{"compound": "Ga4PAs2Sb", "space_group": "Amm2", "system": "neutral vacancy on the P sublattice (V_{P}), 32-atom cell, μ_i = μ_i(pure element)", "method": "HSE", "remark": "doubtful: it includes the strain energy of another functional's geometry", "defect formation energy [eV]": 3.7}